{"formula": "amorphous In-Zn oxide (In:Zn = 1:2)", "case": "Zn atom (bonded to 4 O; 3.26 Å from the defect) at an O vacancy holding one H (charge +1; as H on metal; the missing O was bonded to 2 In and 2 Zn; nearest metals Zn at 2.0 Å, Zn at 2.1 Å, In at 2.1 Å, In at 2.4 Å and Zn at 3.4 Å)", "xc": "DFT-r2SCAN", "remark": "such values missed their lab check; a learned potential made the glass", "⁶⁷Zn NMR quadrupolar coupling parameter C_Q [MHz]": 22.5, "electric-field-gradient (EFG) asymmetry η": 0.52}
{"formula": "transition state of the gas-phase ligand exchange Pt(MeCp)(CH3)3 + SiH3N(CH3)2 → Pt(N(CH3)2)(MeCp)(CH3)2 + SiH3CH3", "case": "singlet path", "xc": "ωB97X-D3(BJ)", "interatomic distance R(Pt-C) of the cleaving bond [Å]": 2.25, "bond order (Mayer) of the Pt–C bond undergoing cleavage": 0.43, "interatomic distance R(Si-N) of the cleaving bond [Å]": 1.94, "bond order (Mayer) of the Si–N bond undergoing cleavage": 0.64, "forming Pt–N bond length [Å]": 2.13, "Mayer bond order between the bond-forming Pt and N atoms": 0.37}
{"formula": "amorphous indium gallium zinc oxide with an atomic ratio of In:Ga:Zn = 2:1:3", "case": "O atom (bonded to 2 In and 1 Zn at 1.97 to 2.10 Å), defect-free, quenched sample 2", "xc": "r2SCAN with semicore states", "remark": "such values missed their lab check; a learned potential made the glass", "nuclear quadrupole coupling constant C_Q of ¹⁷O [MHz]": -4.40}
{"formula": "a-SiO2 (1 OH per 6 Si, Si36O75H6 supercell)", "case": "one HCl molecule, at one cell's bottleneck, centred 0.51 Å from the nearest atom of the undisturbed glass, closest contact H to O 1.60 Å", "xc": "PBE0-D3(BJ) on r2SCAN+rVV10 geometries", "remark": "not checked against measurements; the glass is a bond-switching model; the top is approximate, as no saddle converged", "percolation barrier for permeation through the glass, measured from the free gas [eV]": 0.79, "E_a for diffusion (highest transition state on the easiest route through the glass vs. the most stable site) [eV]": 1.18}
{"formula": "the gas-phase dissociative ionization e⁻ + BOI → BO⁺ + I + 2 e⁻", "xc": "PBE0-D3(BJ)//ωB97X-D3(BJ)", "remark": "not checked against measurements", "thermochemical threshold at 0 K [eV]": 16.89}
{"formula": "wurtzite AlN", "sg": "P63mc", "case": "Re-on-Al substitution (Re_Al), neutral", "xc": "PBEsol (partly with r2SCAN force constants) + T-matrix", "remark": "not checked against measurements", "phonon frequency at the scattering resonance [THz]": 3.3}
{"formula": "gaseous MoClI", "case": "name: chloroiodomolybdenum", "xc": "binary-encounter-Bethe (BEB) theory on Hartree-Fock orbitals with an ωB97M-V threshold", "remark": "not checked against measurements; Hartree-Fock's electronic state may differ from DFT's", "total electron impact ionisation cross-section at 10 eV [Å²]": 0.175, "total electron impact ionisation cross-section at 12 eV [Å²]": 1.10, "total electron impact ionisation cross-section at 15 eV [Å²]": 3.36, "total electron impact ionisation cross-section at 20 eV [Å²]": 6.73, "total electron impact ionisation cross-section at 30 eV [Å²]": 10.5, "total electron impact ionisation cross-section at 50 eV [Å²]": 12.9}
{"formula": "o-phase Hf0.5Zr0.5O2 MIM stack (TiN(111) electrodes, O excess of 5.6 atoms nm⁻²)", "case": "N atom (bonded to 4 Ti at 1.85 to 2.43 Å; 2.2 Å from the defect's centre; 0.4 Å into the electrode from the electrode's outer plane that the polarization points towards) at interstitial O (2.6 Å into the electrode from the electrode's outer plane that the polarization points towards) in a stack", "xc": "PBEsol ΔSCF on r2SCAN geometries", "remark": "atoms' shifts narrowly missed their lab check; one small model of the interface; the oxide has a head-to-head domain wall", "BE(N 1s) from the Fermi level after calibration against a single measured line [eV]": 396.50, "E_B(N 1s) − mean E_B(N 1s, defect-free electrode interior) [eV]": -0.74, "N 1s core-level shift in the initial-state approximation, relative to the average for atoms inside the electrode in the absence of the defect [eV]": -0.62, "screening term of ΔBE(N 1s) vs. avg. BE inside the electrode without the defect [eV]": -0.12}